Compound; Method; Reversible work per unit area to separate the interface into two free surfaces [J/m2]; min(W_sep, 2γ_metal) [J/m2]; Contact angle (CA) [degrees]; Interfacial distance [Å]
TaN-terminated Ta2N(−12−11) covered by Nb(110); r²SCAN+rVV10; 4.19; 4.19; 46; 2.17